Compound & Symmetry & Case & Method & Remark & Magnetization M [μ_B/atom] \\
\hline
NiYb & - & film with its surfaces parallel to the (010) planes, about 10 Å thick, with Pt for the outermost Ni & PBEsol & doubtful & 0.08 \\
Pd$_{2}$Ni & - & film with its surfaces parallel to the (001) planes, about 12 Å thick ({110} on the underlying cubic axes), with Cu for the outermost Pd & r2SCAN & - & 0.38 \\
ordered MgZr$_{0.5}$Ti$_{0.5}$ & - & film with its surfaces parallel to the (110) planes, about 8 Å thick, with Ag for the outermost Mg & PBEsol & - & 0.12 \\
LuY$_{2}$Fe$_{6}$Co$_{3}$ & R-3m, No. 166 & - & N12 & - & 1.34 \\